First-principles data

protolytic elimination of HF from Hf(NH<sub>2</sub>)<sub>3</sub>F + NH<sub>3</sub> to form Hf(NH<sub>2</sub>)<sub>4</sub> in the gas phase by ωB97X-D3(BJ) -> first reactant's reacting Hf–F bond length 1.94 angstrom, Mayer bond order (MBO) of the reactive Hf–F bond in the first reactant 0.96, Hf partial charge in the first reactant (Hirshfeld scheme) 0.84 e, reacting H-N bond distance in reactant 2 1.01 angstrom, Mayer bond index for the H-N bond that reacts in the second reactant 1.00